DFT results

amorphous In-Ga oxide (In:Ga = 1:5), Ga atom (bonded to 5 O; 2.83 Å from the defect) at interstitial H (charge -1; as H on metal; nearest metals Ga at 1.5 Å, Ga at 2.8 Å, Ga at 3.1 Å, Ga at 3.3 Å and In at 3.4 Å); LAK on r2SCAN geometries (remark: such values missed their lab check; a learned potential made the glass; usually not the lowest form at this charge); quadrupole coupling C_Q of ⁷¹Ga 13.7 MHz